{"compound": "the aqueous reaction Si(NH2)4 + H3PO4 → NH3 + Si(NH2)3(OP(O)(OH)2)", "system": "undissociated molecules at 1 mol/L in pure water, no explicit solvent", "method": "PBE0-D3(BJ)/SMD//B3LYP-D4", "remark": "checked against only a few measurements", "ΔG at 25 °C [kJ/mol]": -88.6}
{"compound": "the aqueous reaction H2O2 + Si(OH)3(NHSiH3) → SiH3(NH2) + Si(OH)3(OOH)", "system": "undissociated molecules at 1 mol/L in pure water, no explicit solvent", "method": "PBE0-D3(BJ)/SMD//B3LYP-D4", "remark": "checked against only a few measurements", "ΔG at 25 °C [kJ/mol]": -10.0}
{"compound": "reaction H2O2 + Y(OH)2(OYF2(H2O))(H2O) → YF2(OOH)(H2O) + Y(OH)3(H2O) in water", "system": "pure water as a continuum only, non-dissociated solutes at 1 mol/L", "method": "LC-ωPBE-D3(BJ)/SMD//B3LYP-D4", "remark": "checked against only a few measurements", "ΔG at 25 °C [kJ/mol]": 29.3}
{"compound": "reaction HCl + Sc(OH)2(OScF(OH)(H2O))(H2O) → ScFCl(OH)(H2O) + Sc(OH)3(H2O) in water", "system": "pure water as a continuum only, non-dissociated solutes at 1 mol/L", "method": "ωB97M-V/SMD//B3LYP-D4", "remark": "checked against only a few measurements", "ΔG at 25 °C [kJ/mol]": -28.0, "reaction electronic energy [kJ/mol]": -17.7}
{"compound": "formation of CH3COOH and Si(OH)2(GeH3)(SiH3) from CH3C(O)OOH and SiH(OH)(GeH3)(SiH3) in aqueous solution", "system": "pure water as a continuum only, non-dissociated solutes at 1 mol/L", "method": "r2SCAN-D4/SMD//B3LYP-D4", "remark": "checked against only a few measurements", "ΔG at 25 °C [kJ/mol]": -421.8}
{"compound": "formation of SiF(OH)(SiH3)(SnH3) and SiH4 from HF and Si(OH)(SiH3)2(SnH3) in aqueous solution", "system": "pure water as a continuum only, non-dissociated solutes at 1 mol/L", "method": "LC-ωPBE-D3(BJ)/SMD//B3LYP-D4", "remark": "checked against only a few measurements; the continuum hydrates HF too weakly", "ΔG at 25 °C [kJ/mol]": -115.4}
{"compound": "formation of HCl and SiH2(OH)(SiH3) from H2O and SiH2Cl(SiH3) in aqueous solution", "system": "pure water as a continuum only, non-dissociated solutes at 1 mol/L", "method": "LC-ωPBE-D3(BJ)/SMD//B3LYP-D4", "remark": "checked against only a few measurements", "ΔG at 25 °C [kJ/mol]": 12.1}
{"compound": "the aqueous reaction H2O + [Si(OH)3(OAl(OH)3)]⁻ → Si(OH)4 + [Al(OH)4]⁻", "system": "undissociated molecules at 1 mol/L in pure water, no explicit solvent", "method": "ωB97M-V/SMD//B3LYP-D4", "remark": "checked against only a few measurements", "ΔG at 25 °C [kJ/mol]": 23.9, "reaction electronic energy [kJ/mol]": 47.0}
{"compound": "aqueous conversion of Si(NH2)3(NHSiH3) and H3PO4 into NH3 and Si(NH2)2(NHSiH3)(OP(O)(OH)2)", "system": "pure water as a continuum only, non-dissociated solutes at 1 mol/L", "method": "PBE0-D3(BJ)/SMD//B3LYP-D4", "remark": "checked against only a few measurements", "ΔG at 25 °C [kJ/mol]": -80.9}
{"compound": "formation of GeH2F(OH) and SnH4 from HF and GeH2(OH)(SnH3) in aqueous solution", "system": "pure water as a continuum only, non-dissociated solutes at 1 mol/L", "method": "DLPNO-CCSD(T)/CBS//B3LYP-D4 plus ωB97M-V/SMD solvation", "remark": "checked against only a few measurements; the continuum hydrates HF too weakly", "ΔG at 25 °C [kJ/mol]": -29.2}
{"compound": "aqueous reaction NH3 + Ga(OH)2(NHGa(OH)2(H2O))(H2O) → Ga(OH)2(NH2)(H2O) + Ga(OH)2(NH2)(H2O)", "system": "pure water as a continuum only, non-dissociated solutes at 1 mol/L", "method": "LC-ωPBE-D3(BJ)/SMD//B3LYP-D4", "remark": "checked against only a few measurements", "ΔG at 25 °C [kJ/mol]": -55.7}
{"compound": "reaction H2SO4 + Ge(OH)3(OGe(OH)3) → S(O)2(OH)(OGe(OH)3) + Ge(OH)4 in water", "system": "pure water as a continuum only, non-dissociated solutes at 1 mol/L", "method": "r2SCAN-D4/SMD//B3LYP-D4", "remark": "checked against only a few measurements", "ΔG at 25 °C [kJ/mol]": -1.1}